First-principles data

According to G0W0@ωB97X-D3(BJ)//ωB97X-D3(BJ), gaseous Si(nBu)Cl3 (name: butyltrichlorosilane) (remark: not checked against measurements) has an E_B of occupied level 16 (numbered from the HOMO, degenerate levels grouped) of 21.2 eV, an E_B of occupied level 17 (numbered from the HOMO, degenerate levels grouped) of 23.7 eV, an E_B of occupied level 18 (numbered from the HOMO, degenerate levels grouped) of 25.3 eV, an E_B of occupied level 19 (numbered from the HOMO, degenerate levels grouped) of 25.6 eV and an E_B of occupied level 20 (numbered from the HOMO, degenerate levels grouped) of 26.4 eV.